## α-cristobalite SiO2(101) surface with 4.9 single silanol groups/nm², reaction Ga-O-H* + SiH(NMe2)3 → Ga-O-SiH(NMe2)2* + HNMe2 (next cycle's ligand exchange; following O-H* + GaMe3 → O-GaMe2* + CH4 and then O-GaMe2* + H2O → O-GaMe(OH)* + CH4 and then O-GaMe(OH)* + H2O → O-Ga(OH)2* + CH4; the grafted Ga is bonded to one O and one OH of the surface), 1.63 nm² supercell
r2SCAN+rVV10 results
remark: the starting surface has a lower form
final-state Si–O bond length (new bond): 1.63 angstrom